Computed values

When AlAs2Ga9Se2SiTe11Zn2 (space group P1, triclinic) is calculated with r2SCAN, static, by perturbation theory, the powder-averaged static d is 42.00 pm/V and the largest static d for like polarisations is 61.29 pm/V.
We ran r2SCAN, static, by perturbation theory on KP2S6Sb (space group P2_1, monoclinic) and found that its powder-averaged static d is 15.66 pm/V and its largest static d for like polarisations is 30.70 pm/V.
We ran r2SCAN, static, by perturbation theory on AsCdF7Hg2 (space group P31c, trigonal) and found that its powder-averaged static d is 4.79 pm/V and its largest static d for like polarisations is 11.49 pm/V.
When Dy2LiO6V (space group Pm, monoclinic) is calculated with r2SCAN, static, by perturbation theory, the powder-averaged static d is 5.68 pm/V and the largest static d for like polarisations is 7.64 pm/V.
When NaSbP2S6 (space group P21) is calculated with r2SCAN, static, by perturbation theory, the powder-averaged static d is 18.74 pm/V and the largest static d for like polarisations is 39.44 pm/V.
When BO6SbTe (space group P31c, trigonal) is calculated with r2SCAN, static, by perturbation theory, the powder-averaged static d is 7.43 pm/V and the largest static d for like polarisations is 9.87 pm/V.
We ran r2SCAN, static, by perturbation theory on As4CdGa6Se4 (space group P-42m, tetragonal) and found that its powder-averaged static d is 42.34 pm/V and its largest static d for like polarisations is 57.85 pm/V.
We ran r2SCAN, static, by perturbation theory on Ga2PSe (space group P63mc) and found that its powder-averaged static d is 64.94 pm/V and its largest static d for like polarisations is 146.55 pm/V.